[diffusion Monte Carlo on cohesion (with LDA's fixed nodes)] beryllium aluminum carbide Be3Al2C3 [P3m1, No. 156]: cohesive energy by diffusion Monte Carlo = 5.19 eV per atom
[diffusion Monte Carlo on cohesion (with LDA's fixed nodes)] BAsO3 [R3, No. 146]: cohesive energy by diffusion Monte Carlo = 5.29 eV per atom
[diffusion Monte Carlo on cohesion (with LDA's fixed nodes)] Li3AlN2 [Ia-3]: cohesive energy by diffusion Monte Carlo = 4.01 eV per atom
[diffusion Monte Carlo on cohesion (with LDA's fixed nodes)] MgB2C2 [Pbcn]: cohesive energy by diffusion Monte Carlo = 5.93 eV per atom
[diffusion Monte Carlo on cohesion (with LDA's fixed nodes)] Cs2SiAs2 [Ibam, No. 72]: cohesive energy by diffusion Monte Carlo = 3.04 eV per atom
[diffusion Monte Carlo on cohesion (with LDA's fixed nodes)] AlH6P3O12 [R3c, No. 161]: cohesive energy by diffusion Monte Carlo = 4.81 eV per atom
[diffusion Monte Carlo on cohesion (with LDA's fixed nodes)] BrF3 [Cmc2_1, No. 36]: cohesive energy by diffusion Monte Carlo = 1.76 eV per atom
[diffusion Monte Carlo on cohesion (with LDA's fixed nodes)] magnesium boride MgB4 [Pnma, No. 62]: cohesive energy by diffusion Monte Carlo = 5.28 eV per atom
[diffusion Monte Carlo on cohesion (with LDA's fixed nodes)] barium magnesium antimonide BaMg2Sb2 [P-3m1, No. 164]: cohesive energy by diffusion Monte Carlo = 2.98 eV per atom
[diffusion Monte Carlo on cohesion (with LDA's fixed nodes)] boron subarsenide (B6As): cohesive energy by diffusion Monte Carlo = 5.80 eV per atom
[diffusion Monte Carlo on cohesion (with LDA's fixed nodes)] Be2Mg2ON2 [R-3m, No. 166]: cohesive energy by diffusion Monte Carlo = 4.89 eV per atom
[diffusion Monte Carlo on cohesion (with LDA's fixed nodes)] BrF5 [P2_1/c, No. 14]: cohesive energy by diffusion Monte Carlo = 1.72 eV per atom
[diffusion Monte Carlo on cohesion (with LDA's fixed nodes)] cesium selenide Cs2Se [Pnma, No. 62]: cohesive energy by diffusion Monte Carlo = 2.72 eV per atom [experimental value: Cs2Se (phase not stated): cohesive energy = 2.85 eV per atom (heats of formation)]
[diffusion Monte Carlo on cohesion (with LDA's fixed nodes)] B6S [R-3m, No. 166]: cohesive energy by diffusion Monte Carlo = 5.86 eV per atom
[diffusion Monte Carlo on cohesion (with LDA's fixed nodes)] Sc4C3 [I-43d]: cohesive energy by diffusion Monte Carlo = 5.98 eV per atom
[diffusion Monte Carlo on cohesion (with LDA's fixed nodes)] BaCI [P-3m1, No. 164]: cohesive energy by diffusion Monte Carlo = 4.67 eV per atom
[diffusion Monte Carlo on cohesion (with LDA's fixed nodes)] SrO [Pm-3m]: cohesive energy by diffusion Monte Carlo = 4.79 eV per atom [experimental value: SrO (Fm-3m): cohesive energy = 5.193 eV per atom (atomization energy of the solid, per formula unit)]
[diffusion Monte Carlo on cohesion (with LDA's fixed nodes)] K2CaZr(C2O4)4·8H2O [I-4, No. 82]: cohesive energy by diffusion Monte Carlo = 4.80 eV per atom
[diffusion Monte Carlo on cohesion (with LDA's fixed nodes)] CsSbO2 [C2/c, No. 15]: cohesive energy by diffusion Monte Carlo = 3.88 eV per atom
[diffusion Monte Carlo on cohesion (with LDA's fixed nodes)] SrBeI4 [I41/a]: cohesive energy by diffusion Monte Carlo = 3.04 eV per atom
[diffusion Monte Carlo on cohesion (with LDA's fixed nodes)] rocksalt CaSe: cohesive energy by diffusion Monte Carlo = 4.55 eV per atom [experimental value: cohesive energy = 185 kcal/mol]
[diffusion Monte Carlo on cohesion (with LDA's fixed nodes)] BeB12N2 [R-3m]: cohesive energy by diffusion Monte Carlo = 6.18 eV per atom
[diffusion Monte Carlo on cohesion (with LDA's fixed nodes)] C5H4 [Cm, No. 8]: cohesive energy by diffusion Monte Carlo = 5.40 eV per atom
[diffusion Monte Carlo on cohesion (with LDA's fixed nodes)] wurtzite BeO: cohesive energy by diffusion Monte Carlo = 6.09 eV per atom [experimental value: cohesive energy = 280.55 kcal/mol (single crystal, atomization enthalpy at 298.15 K)]
[diffusion Monte Carlo on cohesion (with LDA's fixed nodes)] Al2SiO5 [Pnnm]: cohesive energy by diffusion Monte Carlo = 6.48 eV per atom
[diffusion Monte Carlo on cohesion (with LDA's fixed nodes)] cubic Sr2Si [Fm-3m]: cohesive energy by diffusion Monte Carlo = 3.02 eV per atom
[diffusion Monte Carlo on cohesion (with LDA's fixed nodes)] Na3BI6 [C2/m, No. 12]: cohesive energy by diffusion Monte Carlo = 2.62 eV per atom
[diffusion Monte Carlo on cohesion (with LDA's fixed nodes)] Ba3SeO6 [R-3, No. 148]: cohesive energy by diffusion Monte Carlo = 4.66 eV per atom
[diffusion Monte Carlo on cohesion (with LDA's fixed nodes)] BN [P6_3/mmc, No. 194]: cohesive energy by diffusion Monte Carlo = 6.80 eV per atom [experimental value: cohesive energy = 6.6 eV per atom (hexagonal)]
[diffusion Monte Carlo on cohesion (with LDA's fixed nodes)] Sc2C3N6 [R-3c, No. 167]: cohesive energy by diffusion Monte Carlo = 6.22 eV per atom
[diffusion Monte Carlo on cohesion (with LDA's fixed nodes)] CO2 [P42/mnm]: cohesive energy by diffusion Monte Carlo = 5.73 eV per atom
[diffusion Monte Carlo on cohesion (with LDA's fixed nodes)] SiI4 [Pa-3]: cohesive energy by diffusion Monte Carlo = 2.43 eV per atom [experimental value: cohesive energy = 2.18 eV per atom (heats of formation)]